rhombohedral LaYSbTe (R3m) was studied in MACE-MPA-0 (machine-learned potential), where its stiffness matrix element C44 equals 44.86 GPa, its Poisson's ratio from the Hill-averaged bulk and shear moduli equals 0.278, its isotropic aggregate VP equals 3.877 km/s, its aggregate shear-wave velocity VS equals 2.149 km/s and its Debye characteristic temperature from elastic data equals 224.2 K.

TaWTiC3 (R3) was studied in PET-OMAD-S (machine-learned potential), where its stiffness matrix element C44 equals 111.3 GPa, its Poisson's ratio from the Hill-averaged bulk and shear moduli equals 0.278, its isotropic aggregate VP equals 6.314 km/s, its aggregate shear-wave velocity VS equals 3.503 km/s and its Debye characteristic temperature from elastic data equals 528.1 K.